FeRuCo$_4$Ga$_8$ [P4/mmm, no. 123]
functional: PET-OMat-S (machine-learned potential)
bulk modulus: 150 GPa

TiSb$_4$ [Cmmm, no. 65]
functional: HSE
bulk modulus: 50 GPa

La$_2$YB$_6$ [R-3m, no. 166]
functional: GGA-PBEsol
bulk modulus: 136 GPa

Zn$_4$SeTe$_2$S [Cm, no. 8]
functional: r²SCAN
bulk modulus: 59 GPa

Co$_3$PtNi$_2$ [I4$_1$/amd, no. 141]
functional: EAM (force field)
bulk modulus: 189 GPa

Fe$_5$Pt$_4$Ni [Pmmm, no. 47]
functional: PET-OMat-S (machine-learned potential)
bulk modulus: 157 GPa

Mn12Si3Ge [Pm-3m]
functional: GGA-PBEsol
remark: doubtful
bulk modulus: 222 GPa

Pt$_4$Au [C2/m, no. 12]
functional: EAM (force field)
bulk modulus: 231 GPa